Simulation summary

Task: estimate the r²SCAN result for LuThPt2 [Fm-3m, No. 225].
Answer: formation energy -1.17 eV/atom

Task: estimate the r²SCAN result for TbAuBi [P63mc].
Answer: formation energy -0.70 eV/atom

Q: What does r2SCAN+D4 give for (PH3I2)(PI2Cl) [P1, No. 1]?
A: The formation energy is -0.16 eV/atom.

Task: estimate the r2SCANh result for NaLi2As [Fm-3m].
Answer: formation energy -0.73 eV/atom